{"compound": "Co2ZrSi2", "space_group": "I4/mmm", "system": "Ge substituting for Si, 1 in 10", "method": "HSE", "remark": "doubtful: it includes the strain energy of another functional's geometry", "ΔE_sub [eV]": 0.8}
{"compound": "WSTe", "space_group": "P-6m2", "system": "Cl dopant on a Te site, 1 in 8", "method": "r2SCAN+D3(BJ)-ATM", "ΔE_sub [eV]": -0.8}